DFT results

| Formula | Symmetry | System | Theory | Result |
|---|---|---|---|---|
| CoNi2 | - | (001) slab, ≈10 Å thick, Ni → Si substitution at the outermost Ni sites | PBEsol | magnetic moment 0.64 μ_B/atom |
| CrNi2(001) surface | I4/mmm, No. 139 | slab thickness = 21.3 Å | r2SCAN | electron work function 4.43 eV |
| MgRh3In2 | P4/mmm, No. 123 | - | PBEsol | electronic density of states near the Fermi level (within about 0.2 eV) 0.243 states/eV per atom; G_VRH 77.87 GPa; Young's modulus E in the Hill approximation 200.6 GPa; C11 234.7 GPa; C12 120.9 GPa; C13 116.9 GPa |
| ZrW2MoN2 | P4mm, No. 99 | B on the N site (next to 1 Mo and 5 W), 6.25% B-doped | r2SCAN | lattice parameter along the a axis 3.036 angstrom; lattice constant c 8.443 angstrom; ⟨dNN⟩ (dopant site, 6-fold coordination) 2.154 angstrom; volume change per atom 0.490 % |